Task: estimate the r²SCAN result for V₂IrPd (P4/mmm).
Answer: absolute value of the nuclear quadrupole coupling constant of iridium 160 MHz and highest Ir NQR frequency 79.9 MHz

Q: What does r²SCAN give for LaRhTiO₆ (C2)?
A: The paramagnetic Curie–Weiss temperature is 13 K.

Task: estimate the r2SCAN+rVV10 result for HgZn₂Se₃ (Cc).
Answer: 1D u_rms(Hg) at 298 K 0.163 Å, 1D u_rms(Zn) at 298 K 0.123 Å and 1D u_rms(Se) at 298 K 0.112 Å

Task: estimate the r²SCAN result for YMgIr (Pnma).
Answer: principal EFG component V_zz at the Ir site -12.5 ×10²¹ V/m², electric field gradient asymmetry η at the iridium nucleus 0.33, absolute value of the nuclear quadrupole coupling constant of iridium 247 MHz and highest Ir NQR frequency 126 MHz